Computed values

We ran DFT (PBEsol) on cubic CdCu in No. 221 (+0.5% biaxial strain in the (001) plane) (remark: without LO-TO splitting) and found that its highest-frequency Γ mode without LO–TO splitting is 168 cm-1.

We ran DFT (PBEsol) on CsCl-type HgLi in No. 221 (on the lattice of LiIn) (remark: doubtful; without LO-TO splitting) and found that its highest-frequency Γ mode without LO–TO splitting is 251 cm-1.